crystal; symmetry; functional; plasma frequency [eV]; rms Fermi velocity [×10⁵ m/s]; resistivity times mean free path [×10⁻¹⁶ Ω m²]; lowest plasma frequency [eV]; highest plasma frequency [eV]; resistivity times mean free path along best axis [×10⁻¹⁶ Ω m²]
Li2RhH4; I4/mmm; DFT-r2SCAN; 4.83; 11.5; 24.2; 0.34; 5.91; 16.2
UNp2HfN4; P2/m; DFT-r2SCAN; 1.85; 2.01; 30.7; 1.64; 2.13; 25.1
Pd4PtAgAu2; P4/mmm; DFT-r2SCAN; 5.07; 4.40; 10.8; 4.86; 5.18; 9.97
Y4InN3; P6_3/mmc; DFT-r2SCAN; 3.62; 6.30; 24.1; 0.88; 4.40; 16.5
Y6Au5Ga; Immm; DFT-r2SCAN; 3.98; 5.22; 17.1; 3.84; 4.13; 16.0
Mo2Ga5; P4/mbm; DFT-r2SCAN; 3.26; 3.58; 18.3; 3.02; 3.68; 16.4
La2FeSi3; Fmmm; DFT-r2SCAN; 1.34; 2.22; 70.7; 0.86; 1.96; 39.8
Ca2MnIr3; R-3m; DFT-r2SCAN; 2.62; 2.51; 20.1; 2.30; 2.77; 18.9
Sc2Ti2Ge2N; I4/mmm; DFT-r2SCAN; 2.51; 2.30; 20.1; 2.35; 2.82; 18.0
Y5ZnGa2; I4/mcm; DFT-r2SCAN; 1.81; 2.11; 34.7; 1.25; 2.03; 28.5
CeFe9Si4; I4/mcm; DFT-r2SCAN; 2.52; 2.10; 20.1; 2.35; 2.82; 16.4
La8CoNiIr2; Cmmm; DFT-r2SCAN; 2.57; 3.35; 26.5; 2.17; 2.94; 21.5
AuGa5; C2/m; DFT-r2SCAN; 5.88; 9.03; 14.0; 4.79; 7.50; 9.19
V2Co9Al; P4/mmm; DFT-r2SCAN; 3.46; 2.42; 11.5; 2.67; 3.79; 9.18
MnCo2Zn; P4/mmm; DFT-r2SCAN; 3.33; 2.04; 11.2; 1.85; 3.87; 8.10
Y4CuAu3; Pmm2; DFT-r2SCAN; 3.53; 3.96; 16.7; 3.02; 3.97; 13.9